DFT results

initially bare TiN(100), then modified (N replaced by 3 F: 5.6 per nm²), recoil ejection of F from the surface, single recoil event of 8.328 eV, F knocked outward at 0° to the surface normal, starting 0.02 Å below the highest atom, 1 F-Ti bond to the substrate, 0.71 nm² supercell at 0 K / r2SCAN molecular dynamics (remark: the fragment may still share charge with the slab where its flight was stopped) / PE gain (t = 5.93 fs) 0.60 eV / PE gain (t = 12.25 fs) 1.77 eV / PE gain (t = 18 fs) 2.71 eV / PE gain (t = 25.59 fs) 3.62 eV / PE gain (t = 33.98 fs) 4.27 eV / PE gain (t = 44.7 fs) 4.79 eV